DFT results

Crystal; Symmetry; System; Theory; Result
Mo₃Cu₄Al₄ intermetallic; Cm; neutral vacancy on the copper sublattice (site 1 of 4), calculated in a cell of 33 atoms; SG4; electronic density of states near the Fermi level (within about 0.4 eV) 0.568 states/eV per atom
yttrium platinum aluminum germanide (Y₂Pt₄Al₃Ge); P4̄m2; neutral germanium self-interstitial, calculated in a cell of 30 atoms; DFT (r2SCAN); electronic density of states near the Fermi level (within about 0.4 eV) 0.433 states/eV per atom
cobalt cadmium silicide (Co₂CdSi); Cmmm; -; DFT (r2SCAN); "electronic density of states near the Fermi level (within about 0.4 eV) 0.582 states/eV per atom; Hill shear modulus 89.63 GPa; VRH Young's modulus 229.6 GPa; Voigt-Reuss-Hill Poisson ratio ν_VRH 0.281; vL (polycrystal) 5.816 km/s; transverse acoustic velocity vT in polycrystalline form 3.212 km/s"
AgCu₂Al intermetallic; P4mm; neutral silver-on-copper antisite (8-fold site), calculated in a cell of 32 atoms; HISS; electronic density of states near the Fermi level (within about 0.4 eV) 0.196 states/eV per atom